Relaxed structures from a DFT study of P on N's site at the threading mixed (a+c) dislocation in AlN (P63mc)

They can include metastable forms and reference structures, such as a clean host or a free molecule. Learned potentials proposed many of the starting structures, and made any amorphous part.

The defect in the dipole's cell (Al336N335P), relaxed in r2SCAN:
672
Lattice="18.421 -18.8895 1.8583 18.7425 18.8895 -2.6399 0 0 9.9566" pbc="T T T"
N 22.888 11.659 -1.551
N 16.701 11.748 -1.477
Al 27.511 7.219 -1.413
N 19.825 11.7 -1.433
N 15.29 14.515 -1.377
Al 25.937 9.855 -1.273
N 18.458 14.42 -1.258
N 21.548 14.377 -1.288
Al 26.074 4.574 -1.056
Al 24.435 7.211 -1.077
Al 13.497 9.948 -1.146
Al 15.108 7.208 -0.996
Al 22.871 9.875 -1.002
Al 24.456 12.523 -1.024
N 20.383 17.095 -0.984
N 17.299 17.153 -0.98
Al 18.254 7.219 -0.883
Al 21.362 7.206 -0.91
Al 16.65 9.926 -0.943
Al 19.782 9.898 -0.895
Al 15.133 12.663 -0.941
Al 27.907 2.071 -0.754
Al 16.829 4.519 -0.793
Al 19.949 4.522 -0.765
Al 23.025 4.523 -0.842
Al 18.294 12.602 -0.802
Al 21.4 12.57 -0.829
Al 34.495 0.96 -0.662
Al 31.381 1.258 -0.717
Al 24.845 1.848 -0.671
Al 18.679 1.822 -0.572
Al 21.764 1.82 -0.595
Al 16.946 15.332 -0.613
Al 20.06 15.282 -0.585
Al 23.59 -0.882 -0.369
Al 26.665 -0.8 -0.385
N 31.915 4.609 -0.376
Al 18.9 18.004 -0.283
Al 33.462 3.7 -0.189
Al 25.461 -3.567 -0.095
Al 9.439 0.451 -0.069
N 30.39 -4.28 -0.014
N 7.1 4.414 -0.011
Al 28.648 -3.461 0.119
Al 6.549 0.776 0.054
Al 3.494 0.864 0.058
Al 27.193 -6.246 0.199
Al 13.182 -3.678 0.238
N 8.84 7.101 0.31
Al 5.436 3.536 0.389
N 10.377 4.271 0.486
P 29.163 4.374 0.458
N 27.439 7.255 0.472
N 10.41 9.919 0.468
Al 30.358 -6.123 0.555
N 8.713 -4.664 0.63
Al 8.623 3.432 0.606
N 25.89 9.888 0.611
Al 11.77 -6.367 0.71
Al 7.2 6.207 0.706
N 11.966 7.119 0.66
N 7.169 -7.274 0.789
N 25.977 4.53 0.841
N 24.414 7.207 0.811
N 13.52 9.949 0.771
N 32.634 -1.567 0.894
Al 29.063 6.535 0.94
N 15.122 7.196 0.917
N 22.847 9.888 0.89
N 24.406 12.563 0.863
Al 10.261 -9.015 0.981
Al 10.269 -3.875 0.996
N 13.675 4.413 0.969
Al 10.365 6.125 1.049
N 18.262 7.213 1.02
N 21.357 7.205 0.986
Al 27.463 9.021 1.037
N 16.659 9.929 0.963
N 19.774 9.907 1.004
N 15.152 12.676 0.968
Al 32.218 -3.403 1.087
N 27.822 1.808 1.149
Al 31.065 3.484 1.094
N 16.846 4.499 1.114
N 19.954 4.51 1.135
N 22.998 4.512 1.05
N 18.282 12.621 1.1
N 21.368 12.596 1.067
Al 8.742 -6.413 1.201
N 5.814 -4.575 1.162
N 31.368 1.525 1.218
N 24.84 1.81 1.24
Al 11.939 8.975 1.204
N 29.573 -0.572 1.312
N 34.502 1.028 1.254
N 12.5 1.612 1.333
N 15.605 1.765 1.32
N 18.698 1.803 1.331
N 21.777 1.802 1.308
Al 25.984 6.329 1.308
N 20.01 15.317 1.315
N 16.905 15.357 1.29
Al 13.554 6.26 1.423
Al 24.406 8.984 1.371
Al 13.517 11.786 1.364
N 7.79 -1.969 1.498
N 20.529 -0.909 1.543
N 23.609 -0.912 1.534
N 26.66 -0.907 1.517
Al 12.158 3.44 1.545
Al 27.367 3.539 1.526
Al 22.918 6.31 1.546
Al 15.074 9.025 1.463
Al 22.905 11.653 1.537
N 4.72 -1.837 1.6
N 11.322 -1.329 1.636
N 14.356 -0.993 1.639
N 17.444 -0.916 1.576
Al 34.266 -0.81 1.601
Al 24.532 3.62 1.647
Al 16.709 6.318 1.601
Al 19.83 6.316 1.637
Al 18.216 9.017 1.582
Al 21.327 8.993 1.553
Al 16.687 11.729 1.592
Al 19.823 11.688 1.646
N 18.853 18.047 1.614
N 22.331 -14.388 1.712
N 19.224 -14.341 1.725
Al 7.376 -3.749 1.725
N 22.351 -3.626 1.747
Al 31.319 -0.521 1.743
Al 15.316 3.585 1.723
N 33.299 3.791 1.74
Al 15.256 14.46 1.684
N 19.252 -3.614 1.763
N 25.478 -3.623 1.814
N 9.412 0.483 1.794
Al 18.437 3.616 1.782
Al 21.517 3.611 1.76
Al 18.435 14.39 1.815
Al 21.534 14.354 1.795
Al 18.841 -17.988 1.935
N 16.209 -14.264 1.882
N 20.939 -11.687 1.874
N 24.085 -11.737 1.936
N 22.554 -9.024 1.942
N 20.946 -6.32 1.885
N 24.069 -6.333 1.927
N 16.182 -3.629 1.87
N 6.558 0.816 1.944
Al 26.387 0.891 1.91
Al 29.446 1.245 1.889
N 17.844 -11.641 1.969
N 19.437 -8.991 1.962
N 17.851 -6.305 1.967
Al 4.384 -3.646 1.975
N 28.673 -3.491 2.021
Al 14.127 0.836 2.015
N 3.512 0.893 1.957
Al 17.195 0.899 1.998
Al 20.273 0.904 1.984
Al 23.346 0.904 1.953
N 16.351 -8.975 2.133
N 25.699 -9.03 2.066
N 27.222 -6.268 2.109
N 13.156 -3.754 2.104
Al 33.102 1.989 2.067
Al 17.283 17.112 2.097
Al 20.359 17.067 2.093
Al 20.743 -15.3 2.212
N 14.789 -6.33 2.188
Al 19.022 -1.803 2.218
Al 22.103 -1.809 2.197
Al 25.186 -1.806 2.216
Al 28.295 -1.658 2.21
Al 11.172 0.523 2.181
Al 17.691 -15.269 2.293
N 14.775 -11.612 2.262
Al 15.952 -1.82 2.289
Al 9.487 -1.491 2.336
Al 6.339 -1.02 2.277
Al 3.236 -0.928 2.329
N 5.455 3.571 2.296
Al 19.38 -12.581 2.448
Al 22.479 -12.618 2.427
N 13.285 -8.949 2.447
Al 20.82 -4.51 2.388
Al 23.936 -4.514 2.416
Al 12.903 -1.964 2.398
Al 20.988 -9.904 2.516
Al 19.411 -7.199 2.531
Al 22.51 -7.218 2.504
N 30.408 -6.133 2.477
Al 17.747 -4.503 2.46
N 8.636 3.435 2.496
Al 16.329 -12.53 2.641
Al 17.907 -9.876 2.619
Al 24.11 -9.932 2.563
Al 25.652 -7.2 2.612
N 11.718 -6.334 2.589
Al 27.119 -4.424 2.564
N 7.227 6.225 2.615
N 11.756 -11.553 2.655
Al 16.351 -7.197 2.695
Al 14.725 -4.542 2.658
Al 8.191 1.592 2.652
Al 5.11 1.741 2.655
Al 2.031 1.798 2.656
Al 27.25 -9.946 2.759
N 10.142 -3.656 2.767
N 28.958 6.439 2.806
Al 14.844 -9.853 2.877
N 10.211 -8.989 2.863
Al 28.803 -7.12 2.872
N 30.54 3.701 2.928
N 27.414 9.004 2.92
Al 13.278 -12.551 2.998
Al 13.306 -7.19 3.012
N 32.164 -3.424 2.965
Al 32.023 4.757 2.971
N 10.42 6.126 2.972
N 8.686 -6.359 3.08
Al 11.704 -4.546 3.103
Al 30.428 -4.299 3.073
Al 7.102 4.375 3.051
N 11.974 8.962 3.12
N 25.926 6.312 3.195
Al 11.815 -9.824 3.264
N 27.45 3.616 3.335
N 13.582 6.245 3.334
N 24.367 8.972 3.261
N 13.544 11.792 3.281
N 12.141 3.45 3.437
Al 29.002 4.648 3.369
N 22.88 6.283 3.442
Al 8.81 7.089 3.371
N 15.092 9.022 3.374
N 21.308 8.986 3.449
N 22.888 11.66 3.427
Al 10.264 -7.239 3.451
N 34.231 -0.765 3.488
N 24.508 3.583 3.537
N 16.705 6.304 3.506
N 19.808 6.298 3.538
N 18.215 9.015 3.485
Al 10.382 9.913 3.53
N 16.703 11.744 3.5
N 19.825 11.699 3.545
N 7.277 -3.664 3.591
N 31.311 -0.502 3.592
N 15.295 3.563 3.629
Al 10.421 4.298 3.571
Al 27.465 7.266 3.582
N 15.293 14.502 3.6
Al 8.832 -4.622 3.747
N 18.406 3.59 3.685
N 21.479 3.579 3.659
Al 11.948 7.128 3.721
Al 25.929 9.868 3.71
N 18.459 14.417 3.719
N 21.548 14.377 3.69
N 18.857 -17.953 3.838
N 26.379 0.903 3.801
N 29.473 1.245 3.762
Al 13.497 9.945 3.833
Al 7.214 -7.253 3.886
N 4.316 -3.6 3.867
N 14.1 0.801 3.91
N 17.159 0.866 3.897
N 20.231 0.87 3.885
N 23.305 0.868 3.853
N 33.057 2.057 3.925
Al 24.426 7.213 3.899
Al 32.633 -1.641 3.969
Al 13.652 4.455 4.03
Al 26.008 4.587 3.952
Al 15.107 7.207 3.982
Al 16.65 9.923 4.035
Al 22.869 9.876 3.976
Al 24.453 12.527 3.955
Al 15.135 12.657 4.037
N 17.3 17.143 3.998
N 20.382 17.095 3.995
N 20.747 -15.272 4.114
N 18.98 -1.836 4.116
N 22.064 -1.842 4.097
N 25.156 -1.828 4.116
N 28.256 -1.712 4.103
N 11.152 0.554 4.056
Al 23.007 4.523 4.147
Al 18.253 7.218 4.095
Al 21.359 7.206 4.069
Al 19.781 9.898 4.083
Al 21.399 12.571 4.149
N 17.653 -15.234 4.19
N 15.91 -1.859 4.185
N 9.428 -1.384 4.239
N 6.28 -0.966 4.18
N 3.181 -0.881 4.23
Al 27.857 1.966 4.217
Al 16.826 4.519 4.186
Al 19.942 4.523 4.216
Al 18.294 12.599 4.176
N 19.374 -12.563 4.344
N 22.489 -12.596 4.329
Al 5.827 -4.597 4.259
N 20.79 -4.532 4.288
N 23.921 -4.532 4.323
N 12.883 -2.018 4.277
Al 34.505 0.97 4.344
Al 31.375 1.289 4.272
Al 24.821 1.841 4.321
N 20.982 -9.897 4.416
N 19.386 -7.208 4.427
N 22.502 -7.224 4.408
N 17.705 -4.529 4.353
Al 12.501 1.677 4.404
Al 15.588 1.795 4.394
Al 18.675 1.822 4.408
Al 21.755 1.818 4.388
Al 16.945 15.326 4.363
Al 20.058 15.282 4.393
N 16.302 -12.513 4.527
N 17.884 -9.871 4.512
N 24.12 -9.926 4.471
N 25.662 -7.211 4.526
N 14.663 -4.577 4.541
N 27.118 -4.455 4.481
Al 29.575 -0.511 4.475
N 8.139 1.655 4.542
Al 17.384 -17.048 4.572
N 16.311 -7.203 4.583
Al 7.738 -2.044 4.597
Al 20.507 -0.891 4.62
Al 23.586 -0.889 4.611
Al 26.653 -0.833 4.611
N 1.986 1.842 4.554
N 5.069 1.788 4.554
N 27.278 -9.956 4.676
Al 4.69 -1.87 4.678
Al 11.292 -1.21 4.731
Al 14.342 -0.949 4.715
Al 17.427 -0.892 4.653
Al 18.896 18.006 4.695
Al 19.243 -14.372 4.806
Al 22.347 -14.418 4.785
N 14.811 -9.83 4.76
N 28.835 -7.138 4.791
Al 19.239 -3.595 4.842
Al 22.33 -3.606 4.822
N 32.053 4.815 4.783
N 13.255 -12.455 4.898
N 13.245 -7.216 4.896
Al 25.456 -3.582 4.889
Al 9.439 0.451 4.91
Al 33.477 3.703 4.929
Al 16.189 -14.312 4.956
Al 20.95 -11.701 4.952
Al 24.079 -11.749 5.005
Al 19.448 -8.989 5.044
Al 22.548 -9.02 5.017
Al 20.938 -6.307 4.963
Al 24.052 -6.314 5.002
N 11.62 -4.623 4.972
N 30.39 -4.289 4.965
Al 16.181 -3.602 4.955
Al 6.55 0.775 5.033
Al 3.495 0.864 5.038
N 7.1 4.415 4.967
Al 17.875 -11.659 5.059
N 11.749 -9.849 5.149
Al 25.679 -9.028 5.134
Al 17.858 -6.289 5.05
Al 28.65 -3.467 5.107
Al 16.382 -8.962 5.22
Al 27.193 -6.25 5.179
Al 13.182 -3.676 5.215
N 28.914 4.728 5.249
Al 14.833 -11.592 5.323
N 10.204 -7.265 5.33
Al 14.809 -6.309 5.283
N 8.84 7.102 5.288
Al 5.436 3.536 5.367
Al 30.542 3.967 5.396
N 10.41 9.92 5.447
Al 13.322 -8.962 5.547
Al 30.359 -6.128 5.534
N 10.377 4.271 5.465
N 27.415 7.287 5.455
N 8.713 -4.66 5.608
Al 8.623 3.433 5.585
N 11.966 7.119 5.639
N 25.889 9.896 5.596
Al 11.768 -6.362 5.688
Al 7.2 6.208 5.685
N 13.52 9.949 5.749
Al 11.803 -11.586 5.794
N 7.165 -7.266 5.767
N 26.001 4.584 5.812
Al 29.012 6.452 5.834
N 24.402 7.22 5.786
N 24.404 12.567 5.842
N 32.63 -1.6 5.867
N 13.675 4.413 5.947
N 15.123 7.196 5.895
N 16.66 9.928 5.942
N 22.843 9.893 5.867
N 15.153 12.674 5.947
Al 10.252 -9.007 5.953
Al 10.268 -3.87 5.974
N 23.024 4.512 6.037
Al 10.365 6.125 6.028
N 18.263 7.212 5.999
N 21.357 7.204 5.965
Al 27.466 9.031 6.029
N 19.773 9.907 5.983
N 21.366 12.598 6.046
N 5.812 -4.572 6.14
Al 32.222 -3.415 6.063
N 27.944 1.961 6.077
N 16.848 4.499 6.093
N 19.962 4.509 6.115
N 18.282 12.619 6.078
Al 8.739 -6.408 6.179
N 34.527 1.008 6.236
N 31.477 1.308 6.175
N 24.869 1.827 6.214
Al 11.939 8.975 6.182
N 29.55 -0.536 6.329
N 12.501 1.612 6.311
N 15.606 1.765 6.298
N 18.701 1.803 6.31
N 21.788 1.803 6.287
Al 27.583 3.758 6.286
Al 25.972 6.365 6.295
Al 24.401 8.993 6.35
Al 13.517 11.787 6.343
N 20.009 15.317 6.294
N 16.907 15.351 6.268
Al 13.554 6.26 6.402
Al 15.074 9.025 6.441
N 17.336 -17.002 6.466
N 7.79 -1.967 6.476
N 20.529 -0.907 6.521
N 23.608 -0.902 6.508
N 26.666 -0.839 6.498
Al 12.159 3.44 6.524
Al 22.919 6.311 6.527
Al 21.326 8.993 6.532
Al 22.904 11.656 6.516
N 4.719 -1.836 6.579
N 11.321 -1.329 6.614
N 14.356 -0.992 6.617
N 17.445 -0.915 6.554
Al 34.257 -0.819 6.569
Al 24.596 3.634 6.629
Al 16.709 6.318 6.58
Al 19.832 6.315 6.617
Al 18.216 9.016 6.561
Al 16.688 11.728 6.57
Al 19.823 11.688 6.625
N 18.85 18.045 6.593
N 22.331 -14.388 6.689
N 19.222 -14.338 6.699
Al 7.375 -3.747 6.704
N 19.253 -3.611 6.741
N 22.352 -3.62 6.725
Al 31.304 -0.515 6.714
Al 15.318 3.585 6.701
Al 21.535 3.612 6.738
Al 15.258 14.457 6.662
N 16.177 -14.27 6.84
N 16.183 -3.628 6.848
N 25.484 -3.597 6.795
N 9.413 0.483 6.772
Al 18.443 3.616 6.761
N 33.455 3.731 6.786
Al 18.436 14.388 6.793
Al 21.534 14.355 6.773
Al 18.845 -17.986 6.921
N 20.94 -11.686 6.852
N 24.085 -11.736 6.914
N 17.848 -11.641 6.949
N 19.44 -8.989 6.94
N 22.556 -9.021 6.92
N 17.855 -6.299 6.945
N 20.948 -6.317 6.863
N 24.072 -6.324 6.907
N 6.559 0.816 6.922
N 3.514 0.893 6.935
Al 23.375 0.917 6.926
Al 26.495 1.005 6.863
Al 29.651 1.534 6.881
N 25.7 -9.027 7.045
Al 4.383 -3.644 6.953
N 28.672 -3.479 7.004
Al 14.128 0.836 6.993
Al 17.198 0.9 6.976
Al 20.282 0.906 6.962
Al 33.053 1.959 6.989
N 16.362 -8.958 7.109
N 27.222 -6.262 7.088
N 13.157 -3.753 7.082
Al 17.282 17.107 7.071
Al 20.358 17.067 7.07
Al 20.742 -15.299 7.189
N 14.801 -11.556 7.21
N 14.789 -6.328 7.166
Al 19.023 -1.8 7.196
Al 22.107 -1.802 7.174
Al 25.198 -1.764 7.187
Al 28.295 -1.625 7.173
Al 11.172 0.523 7.159
N 30.441 3.621 7.198
Al 17.683 -15.259 7.259
Al 15.952 -1.819 7.267
Al 9.486 -1.49 7.314
Al 6.338 -1.019 7.256
Al 3.235 -0.927 7.308
N 5.459 3.571 7.274
Al 19.382 -12.58 7.428
Al 22.48 -12.617 7.405
N 13.281 -8.949 7.431
Al 17.749 -4.5 7.438
Al 20.822 -4.507 7.366
Al 23.942 -4.5 7.392
Al 12.903 -1.964 7.376
Al 20.99 -9.902 7.494
Al 24.111 -9.93 7.542
Al 19.413 -7.197 7.508
Al 22.513 -7.213 7.483
N 30.408 -6.132 7.456
Al 27.121 -4.413 7.541
N 8.638 3.436 7.475
Al 16.324 -12.527 7.607
Al 17.909 -9.874 7.597
Al 25.653 -7.196 7.591
N 11.717 -6.332 7.567
Al 14.725 -4.541 7.636
Al 8.191 1.592 7.63
Al 5.111 1.742 7.633
Al 2.032 1.799 7.633
N 7.229 6.226 7.594
N 11.756 -11.558 7.663
Al 27.251 -9.945 7.738
Al 16.356 -7.187 7.675
N 10.143 -3.654 7.746
Al 31.951 4.549 7.701
N 28.987 6.369 7.707
N 10.203 -8.98 7.835
Al 14.861 -9.822 7.86
Al 28.802 -7.117 7.851
N 32.168 -3.432 7.946
N 27.432 8.98 7.912
Al 13.304 -7.188 7.992
Al 30.426 -4.294 8.048
Al 7.104 4.375 8.03
N 10.42 6.126 7.95
Al 13.348 -12.383 8.072
N 8.685 -6.354 8.058
Al 11.704 -4.544 8.081
N 11.974 8.964 8.099
N 27.519 3.691 8.16
Al 29.172 4.563 8.191
N 25.934 6.318 8.183
N 24.369 8.97 8.239
Al 11.795 -9.817 8.251
N 13.583 6.245 8.312
Al 8.811 7.09 8.349
N 13.544 11.796 8.26
Al 10.262 -7.235 8.429
N 12.141 3.45 8.416
N 22.886 6.286 8.421
N 15.092 9.023 8.352
N 21.309 8.986 8.428
N 34.226 -0.782 8.462
N 24.542 3.592 8.517
Al 10.421 4.298 8.549
N 16.706 6.304 8.485
N 19.81 6.298 8.517
N 18.215 9.016 8.464
Al 10.383 9.915 8.508
N 7.276 -3.662 8.57
N 31.298 -0.527 8.599
N 15.297 3.563 8.607
N 21.492 3.58 8.635
Al 8.831 -4.619 8.726
N 18.41 3.59 8.663
Al 11.948 7.129 8.699
N 18.861 -17.954 8.82
N 4.316 -3.599 8.845
N 23.322 0.876 8.829
N 26.435 0.968 8.763
N 29.528 1.323 8.765
Al 7.213 -7.247 8.866
Al 32.632 -1.655 8.937
N 14.101 0.801 8.888
N 17.161 0.866 8.875
N 20.237 0.872 8.863
N 33.032 2.008 8.879
N 11.153 0.554 9.034
Al 13.653 4.455 9.008
N 20.76 -15.272 9.091
N 18.981 -1.835 9.095
N 22.068 -1.836 9.076
N 25.165 -1.801 9.088
N 28.249 -1.693 9.07
N 17.691 -15.23 9.155
Al 5.826 -4.594 9.238
N 15.91 -1.859 9.163
N 9.427 -1.382 9.217
N 6.279 -0.965 9.158
N 3.18 -0.881 9.208
N 19.38 -12.561 9.325
N 22.492 -12.595 9.308
N 17.705 -4.531 9.332
N 20.792 -4.53 9.266
N 23.925 -4.522 9.299
N 12.882 -2.019 9.255
N 20.984 -9.895 9.394
N 24.121 -9.925 9.449
N 19.387 -7.207 9.405
N 22.504 -7.22 9.386
Al 29.571 -0.494 9.384
Al 12.502 1.677 9.382
Al 15.589 1.795 9.372
Al 17.378 -17.04 9.544
N 16.306 -12.513 9.497
N 17.885 -9.869 9.489
N 25.663 -7.208 9.504
N 14.663 -4.579 9.52
N 27.119 -4.448 9.457
N 8.139 1.655 9.521
N 1.984 1.841 9.532
N 5.068 1.789 9.533
N 16.308 -7.21 9.564
Al 7.737 -2.042 9.575
Al 17.427 -0.892 9.631
Al 20.508 -0.89 9.598
N 27.278 -9.954 9.654
N 14.809 -9.86 9.749
Al 4.689 -1.869 9.656
Al 11.291 -1.211 9.71
Al 14.342 -0.95 9.694
Al 19.26 -14.373 9.783
Al 22.353 -14.417 9.764
N 28.836 -7.134 9.769
Al 19.239 -3.596 9.82
Al 22.332 -3.603 9.798
N 13.264 -12.502 9.926
Al 20.953 -11.699 9.931
N 13.246 -7.222 9.875
Al 20.939 -6.305 9.941
Al 16.18 -3.603 9.933
Al 16.247 -14.309 9.956
Al 17.876 -11.657 10.032
Al 24.08 -11.748 9.983
Al 19.448 -8.988 10.022
Al 22.55 -9.018 9.995
Al 17.856 -6.292 10.03
Al 24.053 -6.308 9.979
N 11.621 -4.627 9.95
N 11.75 -9.858 10.127
Al 25.68 -9.026 10.112
Al 16.378 -8.974 10.202
Al 14.836 -11.632 10.343
N 10.205 -7.272 10.309
Al 14.808 -6.312 10.262
Al 13.322 -8.972 10.523
Al 11.8 -11.613 10.74
N 17.33 -17.002 11.444
